Simulation summary

We ran hybrid DFT (HSE06) on iridium at an interstitial site in GaN (charge +2, spin 1/2, about Cs symmetry, nucleus: Ga with 4 N at 1.95 to 1.97 Å, 3.64 Å from the atom with the most spin) (remark: this charge is never the stable one; the isotropic part lacks core polarization) and found that its smallest-magnitude principal value of the ⁶⁹Ga hyperfine tensor is 7.01 MHz, its gallium-69 hyperfine parameter along the principal axis of second-strongest coupling is 7.09 MHz and its gallium-69 hyperfine parameter along the principal axis of strongest coupling is 8.37 MHz.

We ran hybrid DFT (HSE06) on a pair made of silicon replacing gallium and silicon replacing gallium in GaP (charge +1, spin 1/2, about C2v symmetry, nucleus: Ga with 4 P at 2.35 to 2.37 Å, 7.66 Å from the atom with the most spin, mean of 2 alike) (remark: rough, as it's sensitive to the k-mesh; the isotropic part lacks core polarization) and found that its smallest-magnitude principal value of the ⁶⁹Ga hyperfine tensor is 82.0 MHz, its gallium-69 hyperfine parameter along the principal axis of second-strongest coupling is 83.1 MHz and its gallium-69 hyperfine parameter along the principal axis of strongest coupling is 90.1 MHz.

We ran hybrid DFT (HSE06) on a pair made of lithium replacing gallium and titanium replacing gallium in monoclinic Ga2O3 (charge 0, spin 1/2, on the Ga site with 4 O at a mean 1.84 Å and the Ga site with 6 O at a mean 2.00 Å, about C1 symmetry, nucleus: Ga with 4 O at 1.82 to 1.86 Å, 3.3 Å from the atom with the most spin) (remark: the isotropic part lacks core polarization) and found that its smallest-magnitude principal value of the ⁶⁹Ga hyperfine tensor is -15.0 MHz, its gallium-69 hyperfine parameter along the principal axis of second-strongest coupling is -16.3 MHz and its gallium-69 hyperfine parameter along the principal axis of strongest coupling is -16.6 MHz.

We ran hybrid DFT (HSE06) on a pair made of silicon replacing arsenic and a vacant arsenic site in GaAs (charge -1, spin 1/2, about C1 symmetry, nucleus: Ga with 4 As at 2.44 to 2.46 Å, 4.12 Å from the atom with the most spin) (remark: this charge is never the stable one; the isotropic part lacks core polarization) and found that its smallest-magnitude principal value of the ⁶⁹Ga hyperfine tensor is 138 MHz, its gallium-69 hyperfine parameter along the principal axis of second-strongest coupling is 140 MHz and its gallium-69 hyperfine parameter along the principal axis of strongest coupling is 157 MHz.

We ran hybrid DFT (HSE06) on a pair made of lithium replacing zinc and fluorine at an interstitial site in InGaZnO4 in P2/m, monoclinic (Ga and Zn ordered in rows, charge -1, spin 1/2, about C1 symmetry, nucleus: Ga with 1 F at 1.87 Å and 5 O at 1.90 to 2.14 Å, 2.14 Å from the atom with the most spin) (remark: the isotropic part lacks core polarization) and found that its smallest-magnitude principal value of the ⁶⁹Ga hyperfine tensor is -39.0 MHz, its gallium-69 hyperfine parameter along the principal axis of second-strongest coupling is -41.2 MHz and its gallium-69 hyperfine parameter along the principal axis of strongest coupling is -41.7 MHz.

When a pair made of gallium replacing silicon and sulfur replacing carbon in 4H-SiC (4H polytype, charge 0, spin 1/2, on the hexagonal site of C and the hexagonal site of Si, about C1 symmetry, nucleus: Ga with 3 C at 1.94 to 1.95 Å and 1 S at 2.28 Å, part of the defect, 3.63 Å from the atom with the most spin) is calculated with hybrid DFT (HSE06) (remark: may not be the lowest state of this charge; the cell is far too small for this state; sensitive to the k-mesh; rough, as it's sensitive to the k-mesh; the isotropic part lacks core polarization), the smallest-magnitude principal value of the ⁶⁹Ga hyperfine tensor is 3.85 MHz, the gallium-69 hyperfine parameter along the principal axis of second-strongest coupling is 4.39 MHz and the gallium-69 hyperfine parameter along the principal axis of strongest coupling is 4.44 MHz.